Calculated properties

According to harmonic transition-state theory on rev-vdW-DF2, the dissociation of adsorbed CH$_{3}$CH$_{2}$I into adsorbed C$_{2}$H$_{5}$ and I on CO-precovered Ru(0001) (9.8 CO per nm²) (1.02 nm² cell) (remark: this method missed its lab check on clean surfaces' barriers; any barrier to entering the layer is left out) has a log10 of the reactive sticking probability at 300 °C, assuming no blocking by the layer of 0.0.